Computed values

formula  symmetry  case  method  remark  result
InNiF6 (indium nickel fluoride)  R-3  +3% uniaxial deformation along [0001]  DFT-PBEsol  -  density of states within about 0.2 eV of the Fermi level 0.473 states/eV per atom; spin polarisation near the Fermi level 99.98 %; largest spin moment on one atom 0.796 μB
MnIrRhSn  Pmmm  -  MS-B86bl  not the ground state  density of states within about 0.2 eV of the Fermi level 0.488 states/eV per atom; mean Fermi velocity 3.529 10⁵ m/s; spin polarisation near the Fermi level 22.79 %; largest spin moment on one atom 3.934 μB
intermetallic MgPtZnIn  F-43m  -  DFT-PBEsol  doubtful: the cell is unstable against strain in DFT  elastic constant C11 91.41 GPa; elastic constant C12 110.8 GPa; elastic constant C44 56.21 GPa
La2ScInO6  R-3  on the lattice of La2AlInO6  DFT-PBEsol  without LO-TO splitting  highest zone-center phonon 765 cm⁻¹